First-principles data

We ran r²SCAN on Sr3Li2AuSn3 (space group R32) (remark: doubtful: the cell and its end members may not have kept one structure) and found that its formation energy referenced to the P-6m2 phases of SrLiSn and SrAuSn is 11.69 meV/atom.